DFT results

CdN₂H₆F₂ [C2/m] / r2SCAN+rVV10 / mean electron effective mass: 0.47 m_e